{"compound": "WSn3Se8", "space_group": "#164", "method": "rVV10", "ΔEf [eV per atom]": -0.22}